First-principles data

HSE predicts that the complex formed by vanadium substituting for Si and a C monovacancy in 4H-silicon carbide (4H polytype, charge +1, spin 1, on the hexagonal site of C and the hexagonal site of Si, about C3v symmetry, nucleus: C with 4 Si at 1.88 to 1.89 Å, 3.83 Å from the atom with the most spin, mean of 3 alike) has a principal ¹³C hyperfine value (smallest in size) of 0.53 MHz, a principal ¹³C hyperfine value (middle in size) of 0.54 MHz, a principal ¹³C hyperfine value (largest in size) of 1.57 MHz and a core-polarization part of the isotropic ¹³C hyperfine coupling of -0.01 MHz. HSE gives a vacancy of C next to a vacancy of C in C (space group Fd-3m) (charge -1, spin 1/2, about Cs symmetry, nucleus: C with 3 C at 1.50 to 1.51 Å, 3.05 Å from the atom with the most spin) (remark: may be spin-contaminated) a principal ¹³C hyperfine value (smallest in size) of 109 MHz, a principal ¹³C hyperfine value (middle in size) of 111 MHz, a principal ¹³C hyperfine value (largest in size) of 237 MHz and a core-polarization part of the isotropic ¹³C hyperfine coupling of -48.8 MHz.